Calculated properties

Compound  Symmetry  System  experimental value  Method  Result
tantalum nitride  -  (101̄0)-cut slab, about 8 Å thick, with W for the outermost Ta  -  PBE  DOS within ~0.2 eV of EF 0.754 states/eV per atom
zinc-blende InSb  F-43m  (110) surface, 13.9 Å film  ionisation energy = 4.77 eV (single crystal, (110) face, photoelectric threshold)  HSE06  E_vac − E_VBM 4.9 eV
tetragonal Hf-Ru-Ni compound Hf₂RuNi  P4/mmm, No. 123  -  -  PET-OMat-S (machine-learned potential)  minimum optical phonon frequency ω_min at the Γ point (imaginary modes negative) 78.10 cm⁻¹
B2 cesium bromide (110)  -  15.0 Å film  -  HSE06@PBE  conduction band minimum below the vacuum level 1.0 eV